DFT results

HSE06+D3(BJ) gives a sheet of Nb2Sn3S7Se3 (Cm) (1 layer) a calculated lowest direct band-gap energy E_dir of 0.585 eV.

r²SCAN predicts that a (010)-oriented IrSbS surface (Pca21, orthorhombic) (thickness t = 12.0 Å) has a calculated lowest direct band-gap energy E_dir of 0.558 eV.

HSE predicts that the (11-20) surface of Mg2CdZn2Se5 (R3m) (4.1 Å film) has a calculated lowest direct band-gap energy E_dir of 3.226 eV.

GGA-PBEsol predicts that a (11-20)-oriented Zn3Cd2S2Se3 surface (R3m, rhombohedral) (thickness t = 8.0 Å) has a calculated lowest direct band-gap energy E_dir of 1.745 eV.

PBEsol+D3(BJ) gives a 2D slab of CaHI (calcium hydride iodide) (P4/nmm, tetragonal) (2-layer stack) a calculated lowest direct band-gap energy E_dir of 3.792 eV.

HSE12s gives AgAuAl2O4 (P-6m2) a calculated lowest direct band-gap energy E_dir of 2.921 eV.

HSE12s gives a (10-10) slab of Rb2O (rubidium oxide) (around 14 angstroms thick, outermost rubidium swapped out for cesium) a calculated lowest direct band-gap energy E_dir of 1.176 eV.

HSE predicts that a (110)-oriented CdKRbO2 surface (I4mm, tetragonal) (thickness t = 11.3 Å) has a calculated lowest direct band-gap energy E_dir of 3.019 eV.